First-principles data

r2SCAN+rVV10 predicts that the reaction N-SiHCl2* + NH2 → N-SiHCl(NH2)* + Cl (ligand's substitution by a radical; following N-H* + SiHCl3 → N-SiHCl2* + HCl; the grafted Si is bonded to one NH of the surface) on NH2/NH-terminated β-Si3N4(0001) (6.0 NH2 nm⁻², 6.0 NH nm⁻²) (surface supercell of 1.50 nm²) has a d(Si–N) at the TS (bond formed) of 2.22 Å, a transition-state interatomic distance of the Si–Cl bond broken in the reaction of 2.09 Å and a lower bound on the TS imaginary frequency of 110 cm⁻¹.